DFT results

We ran GGA-PBEsol on orthorhombic PdZn5 (Amm2, No. 38) and found that its a-axis length is 4.256 Å, its cell parameter along the b axis is 2.771 Å, its c is 14.12 Å, its ρ is 8.643 g/cc, its average nearest-neighbour interatomic distance is 2.640 Å and its shortest interatomic distance is 2.630 Å.

We ran GGA-PBEsol on a Sn substitutional on Nb in rhombohedral Zr2Ti2NbN5 (R-3m, No. 166) (substituted fraction x = 1/4) and found that its density of electronic states g(E) within roughly 0.4 eV on either side of the Fermi level is 0.395 states/eV per atom.

When the (10-11) surface of La6AuAg2 (P-3m1) (8.5 Å film) is calculated with DFT-LDA, the density of electronic states g(E) within roughly 0.2 eV on either side of the Fermi level is 1.394 states/eV per atom.

We ran DFT-LDA on a neutral In-on-Te antisite in Y10In3Te3 (P-62m) (32-atom cell, from the pure elements) (remark: doubtful: it includes the strain energy of another functional's geometry) and found that its E_f is 1.51 eV.

We ran GGA-PBEsol on orthorhombic EuIrSn2(010) surface (Cmcm, No. 63) (11.0 Å thick film) and found that its average nearest-neighbour interatomic distance is 2.805 Å, its slab thickness between the outermost nuclei is 9.031 Å and its shortest interatomic distance is 2.696 Å.

When a (001) film of Ti2Co (~10 Å slab cut parallel to the {100} planes of the cubic parent structure) is calculated with HSE12s, the magnetic moment is 0.55 μB/atom.

We ran HSE on an Ir substitutional on Pt in tetragonal MgLaPt (P4/nmm, No. 129) (substituted fraction x = 1/8) (remark: doubtful: it includes the strain energy of another functional's geometry) and found that its substitution energy E_sub is 0.78 eV.

When a neutral vacant Ir site (site 6 of 8) in monoclinic TaVIr2Ge2 (Pm, No. 6) (48-atom host supercell) is calculated with HSE, the average nearest-neighbor outward relaxation at the defect site is -0.128 Å and the greatest distance moved by any host atom is 0.245 Å.

We ran r²SCAN on cubic PdNiIn2(110) surface (Fm-3m, No. 225) (4.5 Å thick film) and found that its average nearest-neighbour interatomic distance is 2.706 Å, its slab thickness between the outermost nuclei is 2.522 Å and its shortest interatomic distance is 2.677 Å.

When tetragonal WMo2O6(001) surface (P42/mnm, No. 136) (12.1 Å thick film) is calculated with HSE, the calculated E_gap is 0.00 eV.

When orthorhombic Al2NP(110) surface (Pmc21, No. 26) (6.0 Å thick film) is calculated with HSE, the calculated E_gap is 3.00 eV.

We ran WC on monoclinic Sc2S3(010) surface (C2/c, No. 15) (21.7 Å thick film) and found that its CBM depth below vacuum is 4.48 eV.

When Re substituting for Sc in 2H-ScCuO2 (P63/mmc) (12.5% Re) is calculated with GGA-PBEsol, the total spin moment ms of the cell is 2 Bohr magnetons and the largest atomic spin magnetic moment is 1.530 Bohr magnetons.

We ran r2SCAN+rVV10 on cubic HfB12(001) surface (Fm-3m, No. 225) (3.7 Å thick film) and found that its density of electronic states g(E) within roughly 0.2 eV on either side of the Fermi level is 0.437 states/eV per atom.

When orthorhombic SrGaBi (Pnma, No. 62) is calculated with r²SCAN, the density of electronic states g(E) within roughly 0.4 eV on either side of the Fermi level is 0.172 states/eV per atom.

We ran r²SCAN on the (100) surface of Au2In2Bi (Cmc21) (8.6 Å film) and found that its calculated E_gap is 0.00 eV.

We ran SOGGA on tetragonal Ce4Cu4O4Te3S (I4mm, No. 107) and found that its magnetic moment is 0.25 μB/atom.

We ran GGA-PBEsol on rhombohedral Sc4PtCu2Ga (R-3m, No. 166) and found that its volume per atom is 17.1 Å³ per atom.

When a neutral vacant Al site in hexagonal Ti4GaAlN2 (P-6m2, No. 187) (relative to the pure elements, supercell of 32 atoms) is calculated with HSE (remark: doubtful: it includes the strain energy of another functional's geometry), the E_f is 3.33 eV.

When As substituting for In in L12 Pt3In (Pm-3m) (6.25% As) is calculated with MS-B86bl, the density of electronic states g(E) within roughly 0.4 eV on either side of the Fermi level is 0.635 states/eV per atom.

When orthorhombic YNiAl3(001) surface (Pnma, No. 62) (21.1 Å thick film) is calculated with HSE, the work function is 2.94 eV.

When tetragonal Fe8Ga(110) surface (I4/mmm, No. 139) (17.9 Å thick film) is calculated with GGA-PBEsol, the magnetic moment is 1.88 μB/atom.

We ran DFT-LDA on O substituting for N (next to 4 Sc and 2 Zr) in Sc3ZrN4 (Cmmm) (1 in 16) (remark: doubtful: it includes the strain energy of another functional's geometry) and found that its substitution energy E_sub is -2.10 eV.

When monoclinic Cd8ZrTi3O16 (P2, No. 3) is calculated with r²SCAN, the ρ is 6.129 g/cc, the average nearest-neighbour interatomic distance is 2.051 Å, the a-axis length is 6.518 Å, the cell parameter along the b axis is 6.519 Å, the c is 8.864 Å and the angle between the a and c axes of the conventional cell is 90.58 deg.

When rhombohedral NaAg2InCl6 (R3, No. 146) is calculated with HSE, the calculated largest gap near EF is 3.509 eV and the calculated energy of the lowest unoccupied state relative to the highest occupied state is 3.509 eV.

When a Ba substitutional on Nb in pyrochlore Ca2Nb2O7 (substituted fraction x = 1/8) is calculated with HSE, the calculated largest gap near EF is 2.308 eV, the calculated energy of the lowest unoccupied state relative to the highest occupied state is 0.442 eV, the total spin moment ms of the cell is 3 Bohr magnetons and the largest atomic spin magnetic moment is 0.609 Bohr magnetons. As measured, undoped Ca2Nb2O7 (phase not stated) has a band gap of 4.3 eV (powder).

We ran optPBE-vdW on a neutral vacant In site (site 4 of 5) in orthorhombic In5GaAs4Sb2 (Pmm2, No. 25) (relative to the pure elements, supercell of 24 atoms) (remark: doubtful: it includes the strain energy of another functional's geometry) and found that its E_f is 1.63 eV.

We ran r²SCAN on monoclinic Pd3NiSiGe3 (Pm, No. 6) and found that its mean interatomic distance between germanium and its 6 nearest neighbouring atoms is 2.532 Å and its mean interatomic distance between silicon and its 6 nearest neighbouring atoms is 2.501 Å.

When monoclinic Co5NiAl6 (P2/m, No. 10) is calculated with MEAM (force field), the volume per atom is 11.7 Å³ per atom.

When rhombohedral ScGaO3 (R-3, No. 148) is calculated with GGA-PBEsol, the maximum zone-centre vibrational frequency of the computational cell is 652.7 1/cm.

We ran HISS on a neutral vacant Sn site (6-fold site) in trigonal ZrCuSn (P31m, No. 157) (27-atom host supercell) and found that its density of electronic states g(E) within roughly 0.4 eV on either side of the Fermi level is 0.354 states/eV per atom.

When a Bi substitutional on Ge in tetragonal Mo3Ge2Si4 (I4/mmm, No. 139) (10% Bi doping) is calculated with r²SCAN, the density of electronic states g(E) within roughly 0.4 eV on either side of the Fermi level is 0.152 states/eV per atom.